Te₂Se in #160, +1.2% biaxial strain in the (0001) plane | rev-vdW-DF2 | atomic volume: 31.0 Å³ per atom